Computed values

Task: estimate the DFT-PBEsol result for In₂GaPAs₂ (space group P3m1) (+1% axial strain in the [0001] direction).
Answer: lattice constant a 4.147 Å, lattice constant c 10.31 Å, density 5.194 g/cm³, mean distance to the nearest neighbour 2.514 Å, shortest distance from In to its first shell of neighbours 2.550 Å and longest distance from In to its first shell of neighbours 2.655 Å

Q: What does GFN1-xTB (tight binding) give for SnSi₂ (space group Imma) (+3% shear, axes [100] and [001])?
A: The energy relative to the unstrained cell is 2.930 meV/atom and the shear stress is 1.247 GPa.

Task: estimate the revPBE result for ScF₃ (space group Pm-3m).
Answer: lowest optical phonon at the zone centre (negative if imaginary) 116.2 cm⁻¹

Q: What does GFN1-xTB (tight binding) give for ordered WS₁.₂₅Se₀.₇₅ (space group Pm) (Pm atomic arrangement with 25% mixed pairs)?
A: The computed band gap is 1.5 eV.

Q: What does DFT (LDA) give for Ge₅Sn (space group I-4m2) (remark: doubtful: it includes the strain energy of another functional's geometry)?
A: The formation energy is 0.0 eV per atom.

Task: estimate the DFT-PBE result for Zn₃Pt₃Si₂ (space group Pmmm).
Answer: density of states within about 0.2 eV of the Fermi level 0.306 states/eV per atom

Q: What does DFT-PBEsol give for Cr₄O₅ (space group Cmcm)?
A: The magnetic moment is 1.5 μB per atom.

Q: What does SevenNet-0 (machine-learned potential) give for HfVN2 (space group P4/mmm)?
A: The shear modulus (Hill average) is 57.29 GPa, the Young's modulus (Hill average) is 161.1 GPa, the elastic constant C11 is 346.6 GPa, the elastic constant C12 is 282.4 GPa, the elastic constant C13 is 177.0 GPa and the elastic constant C33 is 645.4 GPa.

Task: estimate the DFT (LDA) result for ordered HgCl₀.₅I₀.₅ (space group I4mm).
Answer: lowest optical phonon at the zone centre (negative if imaginary) 24.68 cm⁻¹

Q: What does MACE-MPA-0 (machine-learned potential) give for a sheet of Sb6STe8 (+0.8% biaxial strain in its plane)?
A: The energy relative to the unstrained cell is 0.803 meV/atom and the mean in-plane stress, positive in tension is 0.490 N/m.

Task: estimate the DFT-PBE result for ordered Sn₀.₅Ge₀.₅O₂ (space group Cmmm) ((010) biaxial strain, ε = +3%).
Answer: longest distance from O to its first shell of neighbours 2.109 Å and strain normal to the (010) plane -0.611 %

Task: estimate the DFT (r2SCAN) result for ordered Ga₀.₅Al₀.₅Sb (space group Cm) (-1.5% axial strain in the [010] direction).
Answer: volume 29 Å³ per atom

Task: estimate the DFT-PBE result for AgCuS (space group Cmcm) ((001)-plane biaxial strain: +3%, cell clamped out of plane).
Answer: lowest optical phonon at the zone centre (negative if imaginary) 41.81 cm⁻¹

Q: What does PBEsol+U give for NdO₂ (space group Fm-3m) (P = 4 GPa)?
A: The density of states within about 0.2 eV of the Fermi level is 1.765 states/eV per atom, the mean Fermi velocity is 1.623 10⁵ m/s, the spin polarisation near the Fermi level is 9.42 % and the largest spin moment on one atom is 2.758 μB.

Task: estimate the WC result for C (space group Fd-3m) (remark: without LO-TO splitting).
Answer: highest zone-center phonon 1304 cm⁻¹
Measurements on it find a highest zone-centre phonon of 1332 cm⁻¹ (diamond, single crystal, T2g, Raman).

Q: What does optB88-vdW give for ZrHfSiO₆ (space group P2) (P = 1 GPa) (remark: doubtful)?
A: The hole mass (harmonic mean over directions) is 2.362 m_e.